a mean-field microkinetic model on optB88-vdW//rev-vdW-DF2 (worse than guessing on published processes) run on thermal ALD of Ru on Ru(0001) from Ru3(CO)12, then (CH3)3CNH2, doses: 10 Pa for 2 s then 100 Pa for 10 s, with 5 s purges (remark: this model missed its lab check; the model has no sink for the precursor's carbon, so any that stays limits growth; unlimited, CVD-like growth from an endless supply of gas, with solid C favoured) finished: net Ru growth per cycle (200 °C) = 120 atoms/nm², net Ru growth per cycle (300 °C) = 16000 atoms/nm², net Ru growth per cycle (400 °C) = 140000 atoms/nm²